Computed values

At the rev-vdW-DF2//r2SCAN+rVV10 level, the reaction In* + HCOOH(g) → In(HCOO)* + H* (on O) at a top In atom (originally bonded to 5 O) on bare bixbyite In2O3(111) (1.78 nm² cell) (remark: not checked against measurements; a state may be metastable) shows a ligand-uptake reaction energy of -1.83 eV. At the RPBE//r2SCAN+rVV10 level, the reaction AlH2* + F* + H2(g) → AlH3* + HF(g) at a top Al atom (originally bonded to 5 F) on non-crystalline AlF3 (periodic surface cell, 1.39 nm² in area) (remark: not checked against measurements; a state may be metastable; one site of one small amorphous model) shows a ligand-uptake reaction energy of 1.87 eV. According to ωB97M-V//r2SCAN+rVV10, the reaction Al(Me2amd)* + H(Me2amd)(g) → Al(Me2amd)2* + H* (on O) (Me2amd = N,N'-dimethylacetamidinate) at a top Al atom (originally bonded to 3 O) on Al2O3(0001) (α phase, bare surface) (periodic surface cell, 1.37 nm² in area) (remark: not checked against measurements; a state may be metastable) has a ligand-uptake reaction energy of -2.96 eV. According to r2SCAN+rVV10, the reaction Co* + CO(g) → Co(CO)* at a top Co atom (originally bonded to 5 Cl) on (10-14) CoCl2 surface (periodic surface cell, 1.49 nm² in area) (remark: not checked against measurements; another spin state is close in energy) has a ligand-uptake reaction energy of -0.63 eV. At the HSE06-D3(BJ)//r2SCAN+rVV10 level, the reaction Zn* + F* + SiCl4(g) → ZnCl* + SiFCl3(g) at a top Zn atom (originally bonded to 4 F and 1 O) on F-terminated wurtzite ZnO(10-10) with 11.9 F/nm² (periodic surface cell, 1.34 nm² in area) (remark: not checked against measurements; the surface is metastable, as it has a lower form) shows a ligand-uptake reaction energy of -1.13 eV. At the ωB97M-V//r2SCAN+rVV10 level, the reaction Zr(HCOO)* + F* + HCOOH(g) → Zr(HCOO)2* + HF(g) at a top Zr atom (originally bonded to already come out onto the surface, 6.4 Å from its site, and has 6 F) on ZrO2(-111) (monoclinic, fluorinated surface, 18.0 F/nm²) (rebuilt surface structure, A_cell = 1.33 nm²) (remark: not checked against measurements; includes a rearrangement of the surface; the surface has many rebuilt forms, and lower ones may exist; the surface is metastable, as it has a lower form) shows a ligand-uptake reaction energy of -0.44 eV. According to ωB97M-V//r2SCAN+rVV10, the reaction Hf(hfac)* + Cl* + Hhfac(g) → Hf(hfac)2* + HCl(g) at a top Hf atom (originally bonded to 4 O and 3 Cl) on Cl-terminated m-HfO2(-111) (9.2 Cl nm⁻²) (periodic surface cell, 1.31 nm² in area) (remark: not checked against measurements; includes the strain of a crowded layer; may include a rearrangement of the surface) has a ligand-uptake reaction energy of -0.58 eV. At the ωB97M-V//r2SCAN+rVV10 level, the reaction Ga(CH3)2* + F* + CH4(g) → Ga(CH3)3* + HF(g) at a top Ga atom (originally bonded to 5 F) on GaF3(01-12) (5-fold-coordinated site) (periodic surface cell, 2.01 nm² in area) (remark: not checked against measurements; a state may be metastable) shows a ligand-uptake reaction energy of 1.99 eV. At the ωB97M-V//r2SCAN+rVV10 level, the reaction Zr* + pyridine(g) → Zr(py)* (py = pyridine) at a top Zr atom (originally bonded to already come out onto the surface, 6.4 Å from its site, and has 6 F) on ZrO2(-111) (monoclinic, fluorinated surface, 18.0 F/nm²) (rebuilt surface structure, A_cell = 1.33 nm²) (remark: not checked against measurements; includes a rearrangement of the surface; the surface has many rebuilt forms, and lower ones may exist; the surface is metastable, as it has a lower form) shows a ligand-uptake reaction energy of -1.82 eV. At the RPBE//r2SCAN+rVV10 level, the reaction Zn* + F* + HI(g) → ZnI* + HF(g) at a top Zn atom (originally bonded to 5 F) on (110) ZnF2 surface (periodic surface cell, 1.65 nm² in area) (remark: not checked against measurements) shows a ligand-uptake reaction energy of -0.20 eV. At the rev-vdW-DF2//r2SCAN+rVV10 level, the reaction Zr(acac)3* + F* + Sn(acac)2(g) → Zr(acac)4* + SnF(acac)(g) at a top Zr atom (originally bonded to 6 F) on β-ZrF4(100) surface (periodic surface cell, 1.54 nm² in area) (remark: not checked against measurements; a state may be metastable; crowded by its periodic images) shows a ligand-uptake reaction energy of 0.37 eV. According to RPBE//r2SCAN+rVV10, the reaction Hf(CH3)3* + F* + CH4(g) → Hf(CH3)4* + HF(g) at a top Hf atom (originally bonded to 6 F) on non-crystalline HfF4 (periodic surface cell, 1.39 nm² in area) (remark: not checked against measurements; one site of one small amorphous model) has a ligand-uptake reaction energy of 3.15 eV. At the r2SCAN+rVV10 level, the reaction Zr(CH3)* + F* + Al(CH3)3(g) → Zr(CH3)2* + AlF(CH3)2(g) at a top Zr atom (originally bonded to 6 F) on non-crystalline ZrF4 (periodic surface cell, 1.39 nm² in area) (remark: not checked against measurements; one site of one small amorphous model) shows a ligand-uptake reaction energy of 0.27 eV. At the ωB97M-V//r2SCAN+rVV10 level, the reaction Cd(hfac)* + F* + Hhfac(g) → Cd(hfac)2* + HF(g) at a top Cd atom (originally bonded to 7 F) on CdF2(111) (1.50 nm² cell) (remark: not checked against measurements) shows a ligand-uptake reaction energy of -0.38 eV. At the ωB97M-V//r2SCAN+rVV10 level, the reaction In(OCH3)2* + F* + CH3OH(g) → In(OCH3)3* + HF(g) at a top In atom (originally bonded to 6 F) on (01-12) InF3 surface (periodic surface cell, 1.17 nm² in area) (remark: not checked against measurements) shows a ligand-uptake reaction energy of 0.27 eV. At the HSE06-D3(BJ)//r2SCAN+rVV10 level, the reaction Mg(CO)* + CO(g) → Mg(CO)2* at a top Mg atom (originally bonded to 5 F) on (110) MgF2 surface (periodic surface cell, 1.58 nm² in area) (remark: not checked against measurements; a state may be metastable) shows a ligand-uptake reaction energy of 1.67 eV. At the HSE06-D3(BJ)//r2SCAN+rVV10 level, the reaction MgH* + Cl* + H2(g) → MgH2* + HCl(g) at a top Mg atom (originally bonded to 5 Cl) on (10-14) MgCl2 surface (periodic surface cell, 1.56 nm² in area) (remark: not checked against measurements) shows a ligand-uptake reaction energy of 2.20 eV. At the ωB97M-V//r2SCAN+rVV10 level, the reaction GaI* + F* + HI(g) → GaI2* + HF(g) at a top Ga atom (originally bonded to 3 F and 2 O) on fluorinated beta-Ga2O3(010), 11.6 F/nm² (periodic surface cell, 1.37 nm² in area) (remark: not checked against measurements; a state may be metastable; the surface is metastable, as it has a lower form) shows a ligand-uptake reaction energy of 0.40 eV. According to ωB97M-V//r2SCAN+rVV10, the reaction Si* + F* + Si(CH3)3(OCH3)(g) → Si(OCH3)* + SiF(CH3)3(g) at a top Si atom (originally bonded to 3 N and 1 F) on β-Si3N4(0001) with 6.0 F and 6.0 NH per nm² (1.50 nm² cell) (remark: not checked against measurements) has a ligand-uptake reaction energy of -0.19 eV. According to rev-vdW-DF2//r2SCAN+rVV10, the reaction Ni* + Cl* + HCOOH(g) → Ni(HCOO)* + HCl(g) at a top Ni atom (originally bonded to 5 Cl) on (10-14) NiCl2 surface (periodic surface cell, 1.44 nm² in area) (remark: not checked against measurements) has a ligand-uptake reaction energy of 0.49 eV. At the RPBE//r2SCAN+rVV10 level, the reaction Ba* + F* + CH4(g) → Ba(CH3)* + HF(g) at a top Ba atom (originally bonded to 7 F) on (111) BaF2 surface (periodic surface cell, 1.48 nm² in area) (remark: not checked against measurements) shows a ligand-uptake reaction energy of 3.21 eV. According to HSE06-D3(BJ)//r2SCAN+rVV10, the reaction Sn(NMe2)* + F* + HNMe2(g) → Sn(NMe2)2* + HF(g) at a top Sn atom (originally bonded to 6 F) on (001) SnF4 surface (periodic surface cell, 1.65 nm² in area) (remark: not checked against measurements; a state may be metastable) has a ligand-uptake reaction energy of 0.47 eV. At the HSE06-D3(BJ)//r2SCAN+rVV10 level, the reaction Sn(OCH3)3* + CH3OH(g) → Sn(OCH3)4* + H* (on O) at a top Sn atom (originally bonded to 5 O) on bare rutile SnO2(110) (1.29 nm² cell) (remark: not checked against measurements; a state may be metastable; sensitive to the slab's thickness) shows a ligand-uptake reaction energy of -0.99 eV. At the HSE06-D3(BJ)//r2SCAN+rVV10 level, the reaction Sc(CH3)2* + F* + CH4(g) → Sc(CH3)3* + HF(g) at a top Sc atom (originally bonded to 6 F) on six-coordinated surface site of ScF3(100) (periodic surface cell, 1.62 nm² in area) (remark: not checked against measurements) shows a ligand-uptake reaction energy of 2.96 eV.